Computed values

a-In–Ga–Zn–O with cation ratio In:Ga:Zn = 4:1:1, In atom (bonded to 5 O at 2.00 to 2.63 Å), defect-free, quenched sample 2 by DFT-r2SCAN (remark: such values missed their lab check, which had only other elements; a learned potential made the glass) → ¹¹⁵In quadrupolar coupling constant C_Q 171 MHz, quadrupole asymmetry parameter η 0.23
gaseous GeF(OH)3, name: fluorotrihydroxygermane by CCSD(T)//ωB97X-D3(BJ) (remark: not checked against measurements) → IE_v 12.61 eV, adiabatic ionisation energy 11.59 eV, adiabatic electron affinity E_ea 0.20 eV, vertical detachment energy (VDE) of the anion 2.62 eV
the gas-phase dissociative electron attachment e⁻ + PHF → PF + H⁻ by r2SCAN-D4//ωB97X-D3(BJ) (remark: not checked against measurements) → thermodynamic energy threshold E_thr at 0 K 2.35 eV
inward transport of nitrogen atoms at the (110)-oriented molybdenum surface, 1.8 N atoms/nm², from its most stable site on the surface to that up to 2.15 Å deep by RPBE + harmonic transition-state theory on rescaled rev-vdW-DF2 geometries and vibrations → decimal logarithm of the rate constant k in reciprocal seconds at 200 °C -9.6, decimal logarithm of the rate constant k in reciprocal seconds at 300 °C -5.7, decimal logarithm of the rate constant k in reciprocal seconds at 400 °C -2.9
CH3CH(CH3)CH3 adsorbed on the N-terminated (10-11) surface of ε-TaN by r2SCAN+rVV10//rev-vdW-DF2 (remark: the same calculation in rev-vdW-DF2 missed its lab check) → adsorption energy (negative values indicate binding) -0.82 eV, reaction energy of formation from gaseous CH4 and gaseous H2 1.33 eV
gaseous Cu(NEtMe), name: (ethylmethylamido)copper by binary-encounter-Bethe (BEB) theory on Hartree-Fock orbitals with an ωB97M-V threshold (remark: not checked against measurements; Hartree-Fock's electronic state may differ from DFT's) → 8 eV total electron ionisation (EI) cross-section 0.263 Å², 10 eV total electron ionisation (EI) cross-section 0.745 Å², 12 eV total electron ionisation (EI) cross-section 1.30 Å², 15 eV total electron ionisation (EI) cross-section 2.48 Å², 20 eV total electron ionisation (EI) cross-section 5.10 Å², 30 eV total electron ionisation (EI) cross-section 9.03 Å²
additional NH on Ir(211) already covered with 9.1 NH/nm², 1.09 nm² cell by rev-vdW-DF2 → smallest bond length between N of the adsorbate and Ir of the surface 2.01 angstrom, d_N–H of the adsorbed species 1.03 angstrom
GaP [F-43m, #216], in tension along [111], other stresses relaxed by DFT-r2SCAN (remark: this method missed its lab check) → ideal tensile strength (ITS, first local maximum in true stress) 16.3 GPa, normalised ideal strength σ_id/E 0.094